{"compound": "NaFe3V3O12", "space_group": "P1", "method": "HSE06 hybrid DFT", "calculated minimum direct band gap [eV]": 1.11}
{"compound": "cesium tetrabromomercurate (Cs2HgBr4)", "space_group": "P21/c", "method": "HSE06 hybrid DFT", "calculated minimum direct band gap [eV]": 3.66, "calculated band gap with SOC [eV]": 3.56, "calculated smallest same-k valence-to-conduction gap with SOC [eV]": 3.56}
{"compound": "SrBPO5", "space_group": "P3121", "method": "GW (G0W0@r²SCAN)", "calculated minimum direct band gap [eV]": 8.96, "quasiparticle residue at the top of the valence band": 0.82, "spectral weight of the quasiparticle peak at the CBM": 0.87, "calculated band gap with SOC [eV]": 8.96, "calculated smallest same-k valence-to-conduction gap with SOC [eV]": 8.96}
{"compound": "Na3Li3In2F12", "space_group": "Ia-3d", "method": "HSE06 hybrid DFT", "calculated minimum direct band gap [eV]": 7.66, "calculated band gap with SOC [eV]": 7.66}